Calculated properties

Formula & Case & Theory & Remark & log₁₀ of the first-order rate constant for reaction from the adsorbed state, in s⁻¹, at 300 °C & log₁₀ of the first-order rate constant for reaction from the adsorbed state, in s⁻¹, at 400 °C \\
\hline
α-cristobalite SiO$_{2}$(101) with 4.9 single Si-OH groups per nm² & reaction O-Sb(OEt)2* + H2O → O-Sb(OH)(OEt)* + EtOH (co-reactant's ligand exchange; following O-H* + Sb(OEt)3 → O-Sb(OEt)2* + EtOH; the grafted Sb is bonded to one O of the surface), 1.63 nm² cell & transition-state theory on HSE06-D3(BJ)//r2SCAN+rVV10 & r2SCAN+rVV10 missed its lab check on barriers; the products lie above the transition state & 4.4 & 5.6 \\